DFT results

[r2SCAN+rVV10] wurtzite-phase Al0.86Sc0.14N(0001) layer between two copper (111) contacts held at the same potential, 8 cation planes thick, ordered alloy with zigzag chains of the rarer cation, fcc Cu strained to fit the film, abrupt single-domain model, planes counted from the interface that the polarization points away from (remark: not checked against measurements): average Bader charge of the cations in cation plane 7 = 2.33 e, average Bader charge of the cations in cation plane 8 = 2.23 e
[r2SCAN+rVV10] a shorted capacitor of tetragonal (P4mm) BaTiO3 (001) between Ni-ended NiAl(001) electrodes, 17 cation planes thick, ending in TiO2, CsCl-type NiAl strained to fit the film, abrupt single-domain model, planes counted from the interface that the polarization points away from (remark: not checked against measurements): average Bader charge of the cations in cation plane 7 = 2.29 e, average Bader charge of the cations in cation plane 8 = 1.56 e, average Bader charge of the cations in cation plane 9 = 2.29 e, average Bader charge of the cations in cation plane 10 = 1.56 e, average Bader charge of the cations in cation plane 11 = 2.29 e, average Bader charge of the cations in cation plane 12 = 1.56 e
[r2SCAN+rVV10] shorted FeCAP made of (001)-oriented Pca21 Hf0.5Zr0.5O2 and Rh(110) electrodes, 8 cation planes thick, ordered alloy, fcc Rh strained to fit the film, abrupt single-domain model, polarization counted from cubic fluorite, polarized from bottom to top, with one O moved from the film's outermost layer into the electrode at the top interface, one per 79 Å², neutral cell, planes counted from the interface that the polarization points away from (remark: not checked against measurements): average Bader charge of the cations in cation plane 7 = 2.66 e, average Bader charge of the cations in cation plane 8 = 2.38 e
[r2SCAN+rVV10] FE Hf0.5Zr0.5O2(001) (Pca2_1) between (001)-oriented nickel plates with no voltage across them, 8 cation planes thick, ordered alloy, fcc Ni strained to fit the film, abrupt single-domain model, polarization counted from cubic fluorite, planes counted from the interface that the polarization points away from (remark: not checked against measurements): average Bader charge of the cations in cation plane 7 = 2.67 e, average Bader charge of the cations in cation plane 8 = 2.42 e